Computed values

formula  symmetry  method  remark  electron effective mass m* [m_0]
CsK<sub>2</sub>I<sub>2</sub>Br  Cmmm  MS-PBEl  -  0.40
CaMoO<sub>4</sub>  P2/c  r²SCAN  -  1.63
CuAgB<sub>2</sub>S<sub>4</sub>  I-4  mBJ  -  0.52
Mg<sub>2</sub>MnBr<sub>6</sub>  P-31m  LAK  doubtful  2.28